Within LDA, Sc3ZrTi2Co6 in Cmmm is found to have a magnetic moment per atom of 0.0 μB/atom.